DFT results

- amorphous InGaZnO4 of low density (5.53 g/cm³), Zn atom (neighbours O at 1.88, 1.89 and 1.95 Å; H at 1.82 Å; nearest metal Ga at 3.09 Å; 1.82 Å from the defect) at interstitial H (charge 0; as H on metal; nearest metals Zn at 1.7 Å, Zn at 1.8 Å, Ga at 3.1 Å, Zn at 3.4 Å and Ga at 3.6 Å): LAK on r2SCAN geometries (remark: a learned potential made the glass; the structure isn't a minimum in HSE06; this form is never the stable one in HSE06) net s spin on the atom (in its PAW sphere) -0.011 electrons, net p spin on the atom (in its PAW sphere) 0.001 electrons, net d spin on the atom (in its PAW sphere) 0.047 electrons